{"formula": "Sc3Ti3Ru2Al4", "sg": "I4/mmm", "case": "+4.5% shear strain between [100] and [001]", "xc": "r2SCAN meta-GGA", "density of states within about 0.4 eV of the Fermi energy [states/eV per atom]": 0.717, "total energy per atom referenced to zero strain [meV atom⁻¹]": 8.797, "tangential stress [GPa]": 3.807}
{"formula": "Sn1 V5", "sg": "Cmmm", "xc": "TM", "calculated band gap [eV]": 0.00}
{"formula": "C1 Ge3 Pb1 Si3", "sg": "Amm2", "case": "+2.25% biaxial strain in (010), no Poisson relaxation", "xc": "DFT (PBEsol)", "density of states within about 0.2 eV of the Fermi energy [states/eV per atom]": 0.286, "total energy per atom referenced to zero strain [meV atom⁻¹]": 8.217, "average in-plane stress (σxx + σyy)/2 (tensile > 0) [GPa]": 2.984}
{"formula": "Co2 Fe1 Mn1 Ni8", "sg": "Fmm2", "xc": "DFT (PBEsol)", "average volume per atom [Å³/atom]": 10.6}
{"formula": "Sc2SbBi", "sg": "P63/mmc", "case": "+0.5% biaxial strain in the (0001) plane", "xc": "DFT-LDA", "calculated band gap [eV]": 0.00}
{"formula": "As1 Cu1 Mg1", "sg": "P63/mmc", "xc": "vdW-DF3-opt1", "remark": "without LO-TO splitting", "top zone-centre optical mode [1/cm]": 273}
{"formula": "Sb1 Si1 Ta1", "sg": "P4/nmm", "xc": "r2SCAN meta-GGA", "phonon contribution to the basal-plane electrical resistivity at 300 K [μΩ-cm]": 25.49, "e-ph resistivity at 300 K (I ∥ c) [μΩ-cm]": 39.53, "EPC constant λ": 0.159, "conduction-electron mean free path at 300 K [nm]": 14.74}
{"formula": "Ag2 Ca1 Mg2", "sg": "I4/mmm", "xc": "HSE06 hybrid DFT", "remark": "without LO-TO splitting", "top zone-centre optical mode [1/cm]": 266}